r²SCAN run on GaZr2SbTe2 (P-4m2), (001) surface finished: work function Φ = 4.8 eV
HSE run on Mg₉Bi₂O₉ (#67) finished: theoretical E_gap = 0.0 eV
r2SCAN+rVV10 run on W₁₈MnS₃₅ (#156) finished: maximum local magnetic moment = 3.97 μ_B, magnetization = 0.00 T, energy gain of the FM state over the most stable alternative spin configuration = -1 meV per magnetic atom
r²SCAN run on Ba16Ru3O20 (Immm) (remark: the magnetic order is undecided) finished: net spin moment = 0.0 μ_B/atom
r²SCAN run on tetragonal perovskite SnSrO₃ (211) finished: surface energy γ = 1.4 J/m²
r²SCAN run on Ta4ReN3 (Amm2) finished: density ρ = 16.18 g/cm^3, cohesive energy (E_coh) = 7.70 eV atom⁻¹, electronic density of states at the Fermi level N(E_F) = 0.131 per eV per atom
r²SCAN run on CaMgNi4 (F-43m) finished: modulus of rigidity (G) = 56 GPa, Young's modulus E = 145 GPa
r²SCAN run on Ga₂Fe₃ (#166) finished: density ρ = 7.44 g/cm^3, signed distance to the hull of all other phases (positive above) = 64 meV/atom, cohesive energy (E_coh) = 3.99 eV atom⁻¹, electronic density of states at the Fermi level N(E_F) = 0.48 per eV per atom
r²SCAN run on Ni₇Nb₂ (#12) finished: mean E_vac for a set of vacancies = 1.76 eV
r²SCAN run on La2CrRuO6 (P21/c), (010) surface finished: surface energy γ = 1.4 J/m²
GGA-PBEsol run on AgAu3Sc4O8 (R-3m) finished: static dielectric constant for point-charge screening = 14.6
DD-RSH-CAM, as a correction to r2SCAN+rVV10 run on ordered Cs₁.₅K₁.₅Ba₂TaO₆ (001) (#12) finished: ionization energy (IE) calculated with the DD-RSH-CAM hybrid functional = 3.15 eV, E_vac − E_CBM (DD-RSH-CAM) = -2.29 eV